Formula  Functional  Remark  Rate per path of hopping in the easiest direction (400 °C) [s⁻¹]
a single Pt adatom on Rh(111) under 3% of biaxial tension  transition-state theory on PBEsol  not checked against measurements; only a scale, as the barrier is under 3 kT  1.4e+11